At the PBE level, alpha-molybdenum disilicide (biaxially strained by +1.5% in the (110) plane, cell otherwise fixed) shows a lowest ω_opt(Γ) (< 0 if imaginary) of 240.6 cm-1.
At the r2SCAN level, stannite-type copper cadmium tin selenide (+1% uniaxial deformation along [110]) shows a ΔE vs. the undeformed cell of 0.449 meV per atom and a longitudinal stress in uniaxial tension (+) or compression (−) of 0.634 GPa.
At the r2SCAN level, tetragonal PbTiO2S (P4/mmm, tetragonal) shows a volume of 15.4 Å³/atom.
According to SevenNet-l3i5 (machine-learned potential), trigonal Ti3NbAl2C2 (P-3m1, trigonal) (ordered, space group P-3m1, 0% unlike pairs) has a heat of formation of -0.71 eV per atom.